Simulation summary

r2SCAN predicts that the S-vacancy pair (S(C)–V(Si)) in 4H-silicon carbide (No. 186) (4H polytype, charge -2, on the Si site with 4 C at 1.88 to 1.89 Å and the C site with 4 Si at 1.88 to 1.90 Å, atom: Si with 3 C at 1.84 to 1.87 Å and 1 S at 2.19 Å, 2.2 Å from the defect) has a ground-state Bader charge of Si of 2.67 e and a Bader charge difference Δq of Si (defective minus pristine crystal) of -0.06 e.
r2SCAN on r2SCAN+rVV10 geometries predicts that a surface Si atom (bonded to Si and 2 Ge, and to Cl of the adsorbate; 0.7 Å below the adsorbate-free surface's top heavy atom) beside intact adsorbed ZrCl4 on bare Si0.5Ge0.5(100), with buckled dimers (p(2×2)) (coverage 0.82 per nm²) (remark: one random arrangement of the alloy) has a ground-state Bader charge of Si of 0.37 e and a final-state Bader charge of Si, including the core-hole charge of -0.38 e.
r2SCAN on r2SCAN+rVV10 geometries gives a Si atom (in C2H8NSi; bonded to 2 H and N, and to F of the surface) of reacted SiH3(NMe2) (split into C2H8FNSi (with F from the slab, with no bond to the surface) and H (on Si)) on F–Si(100)(2×1) with one Si–F bond per dimer atom (at a coverage of 0.85/nm²) (remark: other products may be lower) a ground-state Bader charge of Si of 2.90 e, a final-state Bader charge of Si, including the core-hole charge of 2.51 e and a screening electrons gained by the adsorbate with the core hole (Bader count, which overstates charge transfer) of 0.18.
r2SCAN on r2SCAN+rVV10 geometries predicts that a surface Si atom (bonded to 3 N and H; 0.3 Å above the adsorbate-free surface's top heavy atom) beside intact adsorbed ZnEt2 on bare β-Si3N4(10-10) (coverage 0.76 per nm²) (remark: at best metastable, as a reacted form is lower) has a ground-state Bader charge of Si of 2.94 e and a final-state Bader charge of Si, including the core-hole charge of 2.59 e.
r2SCAN on r2SCAN+rVV10 geometries gives a Si atom (bonded to 3 H and N, and to O of the surface) of intact adsorbed SiH3(NiPr2) on clean (-111) face of ZrO2 in the monoclinic phase (at a coverage of 0.75/nm²) a ground-state Bader charge of Si of 2.87 e, a final-state Bader charge of Si, including the core-hole charge of 2.34 e and a screening electrons gained by the adsorbate with the core hole (Bader count, which overstates charge transfer) of 0.33.
r2SCAN on r2SCAN+rVV10 geometries predicts that a Si atom (in C3H9Si; bonded to 3 C, and to O of the surface) of reacted SiMe3Cl (split into C3H9Si (on O) and Cl (on Hf)) on clean a-HfO2 slab (at a coverage of 0.84/nm²) (remark: one small patch, and a learned potential made the glass; other products may be lower) has a ground-state Bader charge of Si of 2.89 e, a final-state Bader charge of Si, including the core-hole charge of 2.17 e and a screening electrons gained by the adsorbate with the core hole (Bader count, which overstates charge transfer) of 0.27.
r2SCAN on r2SCAN+rVV10 geometries gives a Si atom (in Cl2HSi; bonded to H and 2 Cl, and to O of the surface) of reacted SiHCl3 (split into Cl2HSi (on O) and Cl (on Al)) on amorphous Al2O3 bearing 7.2 fluorine atoms per square nanometer (at a coverage of 0.90/nm²) (remark: one small patch, and a learned potential made the glass; the surface is metastable, as it has a lower form; other products may be lower) a ground-state Bader charge of Si of 2.92 e, a final-state Bader charge of Si, including the core-hole charge of 2.46 e and a screening electrons gained by the adsorbate with the core hole (Bader count, which overstates charge transfer) of 0.29.